{"formula": "low-density amorphous InGaZnO4 (4.75 g/cm³)", "case": "O atom (of a hydroxyl; neighbours Zn at 2.05 Å (which has 4 O), In at 2.10 Å (5 O), Zn at 2.10 Å (4 O); H at 1.042 Å; 1.04 Å from the defect) at interstitial H (charge +1; as a hydroxyl; nearest metals Zn at 2.5 Å, In at 2.6 Å, Ga at 2.6 Å, Zn at 2.6 Å and Zn at 2.8 Å), 1 eV broadening, energies calibrated against the measured ZnO peak", "xc": "r2SCAN with half a core hole", "remark": "such values missed their lab check; a learned potential made the glass; includes a lasting rearrangement of the glass", "rising-edge energy at 0.25 Mb in the O K-edge absorption spectrum [eV]": 532.88, "intensity-weighted mean energy of the O K-edge absorption (528–548 eV) [eV]": 540.25, "E_peak (O K-edge XAS, peak 1 of 3) [eV]": 535.0, "O K-edge photoabsorption peak location (no. 2 of 3) [eV]": 537.3, "O K-edge XAS peak energy E_peak (3rd of 3) [eV]": 541.2}